DFT results

According to HSE06-D3(BJ)//r²SCAN+rVV10, the etch step CH3Cl(g) → CH3 (on 1 O) + Cl (on 1 Ti) (CH3Cl breaking its C-Cl bond) on pristine (101) facet of anatase TiO2 (1.16 nm² surface cell) (remark: not checked against measurements) has an activation energy from the adsorbed state of 1.71 eV, a saddle-point energy relative to the separated reactants of 1.06 eV, an energy barrier for the back reaction of 1.89 eV and an overall energy barrier (largest energy rise from any state to any later state) of 1.71 eV. According to r²SCAN+rVV10, the reaction C6H13S* → C6H12 + SH* at a full inhibitor layer of hexanethiol (bound by HexSH → C6H13S* + ½ H2; 6.1 per nm²) on clean (110) facet of W (1.48 nm² supercell) (remark: this method missed its lab check on layers' densities and losses; the reference surface relaxed to a lower form; the saddle may be that of another motion) has an activation energy of 1.80 eV. According to r²SCAN+rVV10, the etch step (*Si)SiCl3 + HCl(g) → *SiH + SiCl4(g) (HCl breaking the last Si-Si back bond; once the site has reacted with 2 Cl2; Ge in place of one of the site's Si neighbours) on Si(100)-(2×1), with one Cl on each dimer atom (1.18 nm² cell) (remark: this method missed its lab check on barriers; a barrierless path may exist; a higher saddle may lie on the way; a lower path may exist; includes the strain of a crowded layer; other bonds change too; the saddle covers only a later part of the step) has an activation barrier relative to the initial state of 1.35 eV and a saddle-point energy relative to the separated reactants of -0.08 eV. According to r²SCAN+rVV10, the reaction O-H* + SiPh(OMe)3 → O-SiPh(OMe)2* + MeOH (SiPh(OMe)3 = trimethoxy(phenyl)silane) on amorphous Al2O3 surface bearing 7.2 OH groups per nm² (2.22 nm² supercell) (remark: this method missed its lab check on barriers; a higher saddle may lie on the way; a lower path may exist; an unconfirmed saddle; one patch of a glass that a learned potential made; the saddle may be that of another motion; the slab has a lower form) has an activation barrier from the adsorbed state of 0.31 eV and a ΔE‡ relative to the separated reactants of -1.36 eV.